Relaxed structures from a DFT study of ZnEt2 adsorbed on Ge(100)-(2×1), with one SH and one H on each dimer, and every SH on the same side of the row

They can include metastable forms and reference structures, such as a clean host or a free molecule. Learned potentials proposed many of the starting structures, and made any amorphous part.

A slab (C4Ge56H34S4Zn), relaxed in r2SCAN+rVV10 with the first 32 atoms held:
99
Lattice="11.3135 0 0 0 11.3135 0 0 0 36" pbc="T T F"
H 3.677 0.849 5.008
H 9.332 0.846 5.002
H 4.809 1.98 5.006
H 10.468 1.982 5.001
H 0.847 3.673 5.001
H 6.505 3.678 5.008
H 1.982 4.81 5.002
H 7.637 4.81 5.006
H 3.675 6.502 5
H 9.333 6.506 5.008
H 4.812 7.638 5.001
H 10.465 7.64 5.005
H 0.85 9.334 5.009
H 6.503 9.33 5.001
H 1.98 10.467 5.006
H 7.641 10.466 5
Ge 2.828 0 5.938
Ge 8.485 0 5.938
Ge 0 2.828 5.938
Ge 5.657 2.828 5.938
Ge 2.828 5.657 5.938
Ge 8.485 5.657 5.938
Ge 0 8.485 5.938
Ge 5.657 8.485 5.938
Ge 1.414 1.414 7.353
Ge 7.071 1.414 7.353
Ge 4.243 4.243 7.353
Ge 9.899 4.243 7.353
Ge 1.414 7.071 7.353
Ge 7.071 7.071 7.353
Ge 4.243 9.899 7.353
Ge 9.899 9.899 7.353
Ge 11.292 0.022 8.761
Ge 2.81 2.847 8.761
Ge 8.507 2.807 8.758
Ge 0.023 5.634 8.758
Ge 5.635 5.678 8.761
Ge 2.848 8.466 8.758
Ge 8.461 8.509 8.758
Ge 5.677 11.293 8.759
Ge 4.245 1.413 10.093
Ge 7.072 4.24 10.087
Ge 9.899 7.074 10.079
Ge 1.415 9.901 10.09
Ge 4.239 7.072 10.25
Ge 9.898 1.415 10.253
Ge 1.417 4.24 10.251
Ge 7.068 9.899 10.253
Ge 8.494 5.654 11.444
Ge 0.003 8.477 11.448
Ge 5.669 2.82 11.459
Ge 2.837 11.306 11.46
Ge 8.478 0.004 11.71
Ge 0.001 2.83 11.71
Ge 2.825 5.661 11.709
Ge 5.646 8.489 11.71
Ge 1.493 1.336 13.001
Ge 6.997 1.484 13.026
Ge 4.321 4.167 12.996
Ge 9.83 4.327 13.002
Ge 7.143 6.993 12.987
Ge 1.331 7.146 13.009
Ge 9.978 9.828 12.988
Ge 4.162 9.97 13.027
Ge 6.221 5.098 14.249
Ge 9.015 7.956 14.236
Ge 5.118 0.532 14.271
Ge 3.349 2.314 14.267
Ge 7.995 3.337 14.267
Ge 10.793 6.176 14.28
Ge 2.294 8.998 14.275
Ge 0.529 10.784 14.262
H 5.476 0.157 15.728
H 8.386 3.016 15.711
H 11.146 5.82 15.731
H 2.634 8.599 15.715
H 5.032 6.589 16.23
S 11.293 0.229 16.293
S 2.697 2.908 16.323
S 8.419 8.673 16.298
S 5.836 5.527 16.434
H 3.753 3.73 16.514
H 4.911 8.782 16.458
H 7.716 7.559 16.601
H 8.193 0.841 16.668
H 10.66 10.417 16.679
H 6.109 2.264 16.999
H 3.343 10.54 17.423
Zn 6.44 10.508 17.415
C 5.042 9.158 17.483
C 7.585 0.754 17.577
C 6.8 2.046 17.822
H 7.451 2.921 17.93
C 3.719 9.707 18.026
H 5.376 8.302 18.082
H 2.925 8.952 18.053
H 8.3 0.589 18.392
H 6.19 1.989 18.728
H 3.832 10.084 19.045

A slab (C4Ge56H34S4Zn), relaxed in r2SCAN+rVV10 with the first 32 atoms held:
99
Lattice="11.3135 0 0 0 11.3135 0 0 0 36" pbc="T T F"
H 3.677 0.849 5.008
H 9.332 0.846 5.002
H 4.809 1.98 5.006
H 10.468 1.982 5.001
H 0.847 3.673 5.001
H 6.505 3.678 5.008
H 1.982 4.81 5.002
H 7.637 4.81 5.006
H 3.675 6.502 5
H 9.333 6.506 5.008
H 4.812 7.638 5.001
H 10.465 7.64 5.005
H 0.85 9.334 5.009
H 6.503 9.33 5.001
H 1.98 10.467 5.006
H 7.641 10.466 5
Ge 2.828 0 5.938
Ge 8.485 0 5.938
Ge 0 2.828 5.938
Ge 5.657 2.828 5.938
Ge 2.828 5.657 5.938
Ge 8.485 5.657 5.938
Ge 0 8.485 5.938
Ge 5.657 8.485 5.938
Ge 1.414 1.414 7.353
Ge 7.071 1.414 7.353
Ge 4.243 4.243 7.353
Ge 9.899 4.243 7.353
Ge 1.414 7.071 7.353
Ge 7.071 7.071 7.353
Ge 4.243 9.899 7.353
Ge 9.899 9.899 7.353
Ge 11.293 0.023 8.761
Ge 2.807 2.849 8.763
Ge 8.507 2.807 8.758
Ge 0.023 5.633 8.756
Ge 5.634 5.68 8.76
Ge 2.848 8.466 8.758
Ge 8.46 8.509 8.759
Ge 5.676 11.294 8.757
Ge 4.243 1.412 10.093
Ge 7.071 4.243 10.084
Ge 9.901 7.071 10.077
Ge 1.417 9.902 10.09
Ge 9.903 1.42 10.254
Ge 1.411 4.241 10.256
Ge 4.235 7.07 10.251
Ge 7.066 9.905 10.252
Ge 8.499 5.648 11.443
Ge 0.003 8.478 11.442
Ge 5.663 2.828 11.453
Ge 2.839 11.304 11.464
Ge 8.481 0.011 11.705
Ge 11.311 2.834 11.725
Ge 2.816 5.661 11.714
Ge 5.644 8.49 11.704
Ge 1.497 1.335 13.007
Ge 7.003 1.504 13.012
Ge 4.315 4.167 12.998
Ge 9.82 4.331 13.026
Ge 7.15 6.997 12.966
Ge 1.322 7.151 13.012
Ge 9.975 9.825 12.975
Ge 4.161 9.965 13.032
Ge 6.201 5.132 14.241
Ge 8.998 7.974 14.24
Ge 5.156 0.515 14.261
Ge 3.373 2.291 14.271
Ge 7.97 3.352 14.294
Ge 10.778 6.196 14.29
Ge 2.288 9 14.285
Ge 0.517 10.787 14.258
H 5.56 0.167 15.707
H 8.334 3.001 15.741
H 11.142 5.84 15.738
H 2.63 8.585 15.72
H 5.055 6.876 15.976
S 8.372 8.772 16.241
S 11.235 0.253 16.269
S 2.727 2.871 16.352
S 5.688 5.749 16.357
H 3.67 3.832 16.473
H 7.726 7.645 16.613
H 5.084 9.295 16.722
H 10.689 10.408 16.689
H 6.01 2.937 16.927
H 2.946 10.662 16.946
Zn 4.736 0.931 17.728
H 3.897 8.429 17.701
C 4.514 9.335 17.658
C 3.68 10.615 17.76
C 5.984 2.409 17.89
H 6.996 2.012 18.031
H 5.245 9.257 18.467
H 3.083 10.599 18.679
H 4.65 3.829 18.887
C 5.643 3.388 19.018
H 6.353 4.219 19.08
H 5.643 2.891 19.991

A slab (C4Ge56H34S4Zn), relaxed in r2SCAN+rVV10 with the first 32 atoms held:
99
Lattice="11.3135 0 0 0 11.3135 0 0 0 36" pbc="T T F"
H 3.677 0.849 5.008
H 9.332 0.846 5.002
H 4.809 1.98 5.006
H 10.468 1.982 5.001
H 0.847 3.673 5.001
H 6.505 3.678 5.008
H 1.982 4.81 5.002
H 7.637 4.81 5.006
H 3.675 6.502 5
H 9.333 6.506 5.008
H 4.812 7.638 5.001
H 10.465 7.64 5.005
H 0.85 9.334 5.009
H 6.503 9.33 5.001
H 1.98 10.467 5.006
H 7.641 10.466 5
Ge 2.828 0 5.938
Ge 8.485 0 5.938
Ge 0 2.828 5.938
Ge 5.657 2.828 5.938
Ge 2.828 5.657 5.938
Ge 8.485 5.657 5.938
Ge 0 8.485 5.938
Ge 5.657 8.485 5.938
Ge 1.414 1.414 7.353
Ge 7.071 1.414 7.353
Ge 4.243 4.243 7.353
Ge 9.899 4.243 7.353
Ge 1.414 7.071 7.353
Ge 7.071 7.071 7.353
Ge 4.243 9.899 7.353
Ge 9.899 9.899 7.353
Ge 11.29 0.023 8.761
Ge 8.502 2.811 8.756
Ge 2.807 2.851 8.76
Ge 0.024 5.635 8.759
Ge 5.632 5.68 8.763
Ge 2.854 8.459 8.753
Ge 8.465 8.505 8.76
Ge 5.678 11.292 8.759
Ge 4.245 1.417 10.088
Ge 7.068 4.243 10.091
Ge 9.903 7.069 10.086
Ge 1.419 9.892 10.074
Ge 9.895 1.423 10.249
Ge 1.421 4.249 10.256
Ge 4.237 7.072 10.26
Ge 7.066 9.893 10.252
Ge 0.021 8.472 11.444
Ge 2.837 11.297 11.437
Ge 5.652 2.831 11.461
Ge 8.489 5.656 11.451
Ge 8.475 0.008 11.697
Ge 11.309 2.844 11.705
Ge 2.825 5.663 11.732
Ge 5.655 8.48 11.721
Ge 1.488 1.328 12.965
Ge 6.994 1.497 13.009
Ge 4.356 4.203 13.027
Ge 9.819 4.33 13.013
Ge 7.14 6.97 13.008
Ge 1.335 7.158 13.041
Ge 9.994 9.839 12.956
Ge 4.151 9.968 13.016
Ge 3.366 2.291 14.208
Ge 9.02 7.983 14.217
Ge 5.137 0.513 14.271
Ge 7.976 3.34 14.272
Ge 6.22 5.122 14.337
Ge 10.775 6.191 14.294
Ge 2.295 9.022 14.303
Ge 0.52 10.802 14.262
H 5.489 0.152 15.723
H 8.392 2.913 15.687
H 11.109 5.832 15.748
H 2.666 8.661 15.747
H 1.556 3.428 15.929
H 7.825 9.753 15.879
C 5.786 5.6 16.204
H 5.397 6.621 16.191
S 11.205 0.181 16.293
S 2.604 2.684 16.328
S 8.503 8.674 16.313
H 4.953 4.948 16.486
H 10.349 10.457 16.46
H 7.85 5.966 16.789
H 5.747 2.602 17.164
C 6.963 5.447 17.155
H 7.225 4.398 17.301
S 2.039 5.919 17.706
H 4.67 1.424 17.898
C 5.415 2.191 18.125
H 6.725 5.872 18.133
Zn 3.447 4.336 18.234
H 6.278 1.68 18.565
H 2.255 6.681 18.792
C 4.846 3.266 19.051
H 5.638 3.945 19.378
H 4.449 2.805 19.96

A slab (C4Ge56H34S4Zn), relaxed in r2SCAN+rVV10 with the first 32 atoms held:
99
Lattice="11.3135 0 0 0 11.3135 0 0 0 36" pbc="T T F"
H 3.677 0.849 5.008
H 9.332 0.846 5.002
H 4.809 1.98 5.006
H 10.468 1.982 5.001
H 0.847 3.673 5.001
H 6.505 3.678 5.008
H 1.982 4.81 5.002
H 7.637 4.81 5.006
H 3.675 6.502 5
H 9.333 6.506 5.008
H 4.812 7.638 5.001
H 10.465 7.64 5.005
H 0.85 9.334 5.009
H 6.503 9.33 5.001
H 1.98 10.467 5.006
H 7.641 10.466 5
Ge 2.828 0 5.938
Ge 8.485 0 5.938
Ge 0 2.828 5.938
Ge 5.657 2.828 5.938
Ge 2.828 5.657 5.938
Ge 8.485 5.657 5.938
Ge 0 8.485 5.938
Ge 5.657 8.485 5.938
Ge 1.414 1.414 7.353
Ge 7.071 1.414 7.353
Ge 4.243 4.243 7.353
Ge 9.899 4.243 7.353
Ge 1.414 7.071 7.353
Ge 7.071 7.071 7.353
Ge 4.243 9.899 7.353
Ge 9.899 9.899 7.353
Ge 11.288 0.021 8.759
Ge 2.808 2.848 8.757
Ge 8.506 2.806 8.756
Ge 0.02 5.638 8.761
Ge 5.637 5.677 8.758
Ge 2.848 8.464 8.759
Ge 8.464 8.511 8.759
Ge 5.68 11.291 8.761
Ge 4.246 1.417 10.087
Ge 7.071 4.238 10.084
Ge 9.896 7.076 10.09
Ge 1.409 9.899 10.089
Ge 1.413 4.238 10.248
Ge 4.247 7.074 10.247
Ge 9.89 1.407 10.252
Ge 7.077 9.903 10.258
Ge 8.481 5.658 11.445
Ge 2.831 11.311 11.446
Ge 5.669 2.819 11.454
Ge 11.308 8.49 11.465
Ge 8.472 0.014 11.735
Ge 11.297 2.827 11.699
Ge 2.842 5.644 11.694
Ge 5.665 8.485 11.708
Ge 1.488 1.347 12.988
Ge 6.983 1.508 13.045
Ge 4.355 4.181 12.989
Ge 9.796 4.303 12.993
Ge 7.125 6.965 13.007
Ge 1.349 7.129 12.986
Ge 9.965 9.828 13.04
Ge 4.189 9.995 12.997
Ge 3.348 2.33 14.236
Ge 10.819 6.134 14.238
Ge 9.042 7.889 14.235
Ge 2.348 8.974 14.232
Ge 0.589 10.747 14.241
Ge 5.108 0.539 14.296
Ge 7.948 3.381 14.299
Ge 6.165 5.144 14.339
H 5.449 0.157 15.741
H 8.393 2.978 15.709
H 11.147 5.815 15.707
H 2.667 8.645 15.703
H 8.159 0.309 15.804
H 4.499 5.564 16.179
C 5.588 5.656 16.168
S 2.752 3.108 16.252
H 5.837 6.712 16.287
S 8.536 8.243 16.434
S 0.239 11.239 16.452
H 1.978 2.046 16.564
H 9.483 7.405 16.891
H 1.08 10.288 16.896
S 7.924 0.58 17.101
H 6.015 3.746 17.128
C 6.226 4.81 17.259
H 7.311 4.934 17.275
Zn 9.382 10.395 17.828
H 5.845 5.103 18.241
H 11.041 8.745 18.739
C 10.298 9.386 19.229
H 8.79 7.823 19.507
H 10.866 10.083 19.853
C 9.365 8.542 20.1
H 8.639 9.163 20.629
H 9.911 7.968 20.856
